Calculated properties

We ran r²SCAN on trigonal Ti₂AlSr₃O₉ (P3̄m1) and found that its permittivity at 633 nm (ε1) is 3.7 and its permittivity at 633 nm (ε2) is 0.07.

When Pd6AgSb (P4/mmm) is calculated with r²SCAN, the permittivity at 633 nm (ε1) is -9.5 and the permittivity at 633 nm (ε2) is 22.

We ran r²SCAN on orthorhombic RhNb₅ (Cmmm) and found that its permittivity at 633 nm (ε1) is -16 and its permittivity at 633 nm (ε2) is 30.

When tetragonal ZnMg₂ (I4/mcm) is calculated with r²SCAN, the permittivity at 633 nm (ε1) is -30 and the permittivity at 633 nm (ε2) is 17.

We ran r²SCAN on monoclinic Zn₂Na₃KGe₂ (Pm) and found that its permittivity at 633 nm (ε1) is 17 and its permittivity at 633 nm (ε2) is 16.

When orthorhombic AlPdRuSc (Pmmm) is calculated with r²SCAN, the permittivity at 633 nm (ε1) is 3.4 and the permittivity at 633 nm (ε2) is 21.

When cubic Al₁₂V (Im3̄) is calculated with r²SCAN, the permittivity at 633 nm (ε1) is -22 and the permittivity at 633 nm (ε2) is 45.

We ran r²SCAN on cubic AlIrMnV (F4̄3m) and found that its permittivity at 633 nm (ε1) is 30 and its permittivity at 633 nm (ε2) is 54.

When monoclinic Al₃ZnSr₃ (C2/m) is calculated with r²SCAN, the permittivity at 633 nm (ε1) is -1.9 and the permittivity at 633 nm (ε2) is 16.

We ran r²SCAN on orthorhombic Ga₉Rh₂Sr₃ (Immm) and found that its permittivity at 633 nm (ε1) is -2.0 and its permittivity at 633 nm (ε2) is 20.

When orthorhombic Ni₃Sr₃Si₇ (Amm2) is calculated with r²SCAN, the permittivity at 633 nm (ε1) is -0.84 and the permittivity at 633 nm (ε2) is 12.

We ran r²SCAN on Ge3Se2S (C2/m) and found that its permittivity at 633 nm (ε1) is 21 and its permittivity at 633 nm (ε2) is 53.

When tetragonal AgTaTi₂ (P4/mmm) is calculated with r²SCAN, the permittivity at 633 nm (ε1) is -8.5 and the permittivity at 633 nm (ε2) is 22.

We ran r²SCAN on Hf7Zr3 (Immm) and found that its permittivity at 633 nm (ε1) is -0.27 and its permittivity at 633 nm (ε2) is 21.

When tetragonal ZnLa₂Sr (P4/mmm) is calculated with r²SCAN, the permittivity at 633 nm (ε1) is -5.9 and the permittivity at 633 nm (ε2) is 12.

When orthorhombic Sn₂GaIn₅ (Pbam) is calculated with r²SCAN, the permittivity at 633 nm (ε1) is -42 and the permittivity at 633 nm (ε2) is 19.

When tetragonal Mn₃Er₂Si₅ (P4/mnc) is calculated with r²SCAN, the permittivity at 633 nm (ε1) is 7.5 and the permittivity at 633 nm (ε2) is 20.

We ran r2SCAN+rVV10 on tetragonal Bi₂GaCa (P4/mmm) and found that its permittivity at 633 nm (ε1) is -21 and its permittivity at 633 nm (ε2) is 19.

When orthorhombic InNb₅ (Cmmm) is calculated with r²SCAN, the permittivity at 633 nm (ε1) is -6.2 and the permittivity at 633 nm (ε2) is 30.

When orthorhombic RhY₂Si (Amm2) is calculated with r²SCAN, the permittivity at 633 nm (ε1) is -4.9 and the permittivity at 633 nm (ε2) is 18.

We ran r²SCAN on orthorhombic Al₃La₂Ge₄ (Cmce) and found that its permittivity at 633 nm (ε1) is 1.0 and its permittivity at 633 nm (ε2) is 34.

When GdIrCu (Imma) is calculated with r²SCAN, the permittivity at 633 nm (ε1) is 0.45 and the permittivity at 633 nm (ε2) is 26.

When Mo3P2 (Pnma) is calculated with r²SCAN, the permittivity at 633 nm (ε1) is 7.4 and the permittivity at 633 nm (ε2) is 24.

When Ti2ZnGa (Fm-3m) is calculated with r²SCAN, the permittivity at 633 nm (ε1) is -1.9 and the permittivity at 633 nm (ε2) is 22.